Within Boltzmann equation in PET-MAD, on a structure that the potential relaxed and DFT didn't, CsCuGeTe2Se (P4cc) (temperature: 300) is found to have a mean phonon thermal conductivity κ<sub>ph</sub> at room temperature from the Peierls-Boltzmann equation with a learned interatomic potential of 0.29 W/m-K, a BTE-calculated κ<sub>latt</sub> in the direction of easiest heat flow at room temperature (ML interatomic potential) of 0.44 W/m-K, a min. principal κ<sub>L</sub> (300 K, BTE, MLIP) of 0.21 W/m-K, a κ<sub>ph</sub> anisotropy ratio (max/min, 300 K, MLFF + BTE) of 2.08, a Tr(κ<sub>L</sub>)/3 of the isotope-pure crystal at room temperature from the phonon Boltzmann equation with an ML interatomic potential of 0.29 W/m-K and an average phonon broadening relative to mode frequency at room temperature from the BTE with a machine-learning force field of 7.61 %.
Heusler Ru<sub>2</sub>ZrSn (temperature: 300) was studied in Boltzmann equation in PET-MAD, on a structure that the potential relaxed and DFT didn't (remark: without scattering by electrons), where its mean phonon thermal conductivity κ<sub>ph</sub> at room temperature from the Peierls-Boltzmann equation with a learned interatomic potential equals 31.13 W/m-K, its BTE-calculated κ<sub>latt</sub> in the direction of easiest heat flow at room temperature (ML interatomic potential) equals 31.13 W/m-K, its min. principal κ<sub>L</sub> (300 K, BTE, MLIP) equals 31.13 W/m-K, its κ<sub>ph</sub> anisotropy ratio (max/min, 300 K, MLFF + BTE) equals 1.00, its Tr(κ<sub>L</sub>)/3 of the isotope-pure crystal at room temperature from the phonon Boltzmann equation with an ML interatomic potential equals 45.76 W/m-K and its aa component of the lattice thermal conductivity tensor at room temperature (phonon Boltzmann equation, ML interatomic potential) equals 31.13 W/m-K.
Within Boltzmann equation in PET-MAD, on a structure that the potential relaxed and DFT didn't, HgCdIn<sub>2</sub>Sb<sub>2</sub>Te<sub>2</sub> (C2) (temperature: 300) is found to have a mean phonon thermal conductivity κ<sub>ph</sub> at room temperature from the Peierls-Boltzmann equation with a learned interatomic potential of 1.23 W/m-K, a BTE-calculated κ<sub>latt</sub> in the direction of easiest heat flow at room temperature (ML interatomic potential) of 1.32 W/m-K, a min. principal κ<sub>L</sub> (300 K, BTE, MLIP) of 1.09 W/m-K, a κ<sub>ph</sub> anisotropy ratio (max/min, 300 K, MLFF + BTE) of 1.21, a Tr(κ<sub>L</sub>)/3 of the isotope-pure crystal at room temperature from the phonon Boltzmann equation with an ML interatomic potential of 1.24 W/m-K and an average phonon broadening relative to mode frequency at room temperature from the BTE with a machine-learning force field of 2.96 %.
GdAsO<sub>4</sub> (gadolinium(III) arsenate) (I4<sub>1</sub>/amd) (temperature: 300) was studied in Boltzmann equation in PET-OMat, on a structure that the potential relaxed and DFT didn't, where its mean phonon thermal conductivity κ<sub>ph</sub> at room temperature from the Peierls-Boltzmann equation with a learned interatomic potential equals 7.90 W/m-K, its BTE-calculated κ<sub>latt</sub> in the direction of easiest heat flow at room temperature (ML interatomic potential) equals 10.24 W/m-K, its min. principal κ<sub>L</sub> (300 K, BTE, MLIP) equals 6.73 W/m-K, its κ<sub>ph</sub> anisotropy ratio (max/min, 300 K, MLFF + BTE) equals 1.52, its Tr(κ<sub>L</sub>)/3 of the isotope-pure crystal at room temperature from the phonon Boltzmann equation with an ML interatomic potential equals 7.95 W/m-K and its average phonon broadening relative to mode frequency at room temperature from the BTE with a machine-learning force field equals 1.47 %.
Within Boltzmann equation in PET-MAD, on a structure that the potential relaxed and DFT didn't, LaVO<sub>4</sub> (lanthanum orthovanadate) (I4<sub>1</sub>/amd) (temperature: 300) is found to have a mean phonon thermal conductivity κ<sub>ph</sub> at room temperature from the Peierls-Boltzmann equation with a learned interatomic potential of 7.18 W/m-K, a BTE-calculated κ<sub>latt</sub> in the direction of easiest heat flow at room temperature (ML interatomic potential) of 9.97 W/m-K, a min. principal κ<sub>L</sub> (300 K, BTE, MLIP) of 5.79 W/m-K, a κ<sub>ph</sub> anisotropy ratio (max/min, 300 K, MLFF + BTE) of 1.72, a Tr(κ<sub>L</sub>)/3 of the isotope-pure crystal at room temperature from the phonon Boltzmann equation with an ML interatomic potential of 7.19 W/m-K and an average phonon broadening relative to mode frequency at room temperature from the BTE with a machine-learning force field of 2.07 %.
Al2SiO5 (Pnma) (temperature: 300) was studied in Boltzmann equation in PET-MAD, on a structure that the potential relaxed and DFT didn't, where its mean phonon thermal conductivity κ<sub>ph</sub> at room temperature from the Peierls-Boltzmann equation with a learned interatomic potential equals 17.14 W/m-K, its BTE-calculated κ<sub>latt</sub> in the direction of easiest heat flow at room temperature (ML interatomic potential) equals 24.68 W/m-K, its min. principal κ<sub>L</sub> (300 K, BTE, MLIP) equals 13.15 W/m-K, its κ<sub>ph</sub> anisotropy ratio (max/min, 300 K, MLFF + BTE) equals 1.88, its Tr(κ<sub>L</sub>)/3 of the isotope-pure crystal at room temperature from the phonon Boltzmann equation with an ML interatomic potential equals 17.18 W/m-K and its average phonon broadening relative to mode frequency at room temperature from the BTE with a machine-learning force field equals 0.88 %. Experiment gives Al2SiO5 (Pnma) a thermal conductivity of 9.1 W/(m K) (sillimanite, 293 K).
ZnWN2 (P63/mmc) (temperature: 300) was studied in Boltzmann equation in PET-MAD, on a structure that the potential relaxed and DFT didn't, where its mean phonon thermal conductivity κ<sub>ph</sub> at room temperature from the Peierls-Boltzmann equation with a learned interatomic potential equals 62.66 W/m-K, its BTE-calculated κ<sub>latt</sub> in the direction of easiest heat flow at room temperature (ML interatomic potential) equals 71.38 W/m-K, its min. principal κ<sub>L</sub> (300 K, BTE, MLIP) equals 45.21 W/m-K, its κ<sub>ph</sub> anisotropy ratio (max/min, 300 K, MLFF + BTE) equals 1.58, its Tr(κ<sub>L</sub>)/3 of the isotope-pure crystal at room temperature from the phonon Boltzmann equation with an ML interatomic potential equals 70.11 W/m-K and its average phonon broadening relative to mode frequency at room temperature from the BTE with a machine-learning force field equals 0.48 %.
KBeP (P4/nmm) (temperature: 300) was studied in Boltzmann equation in PET-MAD, on a structure that the potential relaxed and DFT didn't, where its mean phonon thermal conductivity κ<sub>ph</sub> at room temperature from the Peierls-Boltzmann equation with a learned interatomic potential equals 9.46 W/m-K, its BTE-calculated κ<sub>latt</sub> in the direction of easiest heat flow at room temperature (ML interatomic potential) equals 12.16 W/m-K, its min. principal κ<sub>L</sub> (300 K, BTE, MLIP) equals 4.06 W/m-K, its κ<sub>ph</sub> anisotropy ratio (max/min, 300 K, MLFF + BTE) equals 2.99, its Tr(κ<sub>L</sub>)/3 of the isotope-pure crystal at room temperature from the phonon Boltzmann equation with an ML interatomic potential equals 9.57 W/m-K and its average phonon broadening relative to mode frequency at room temperature from the BTE with a machine-learning force field equals 1.50 %.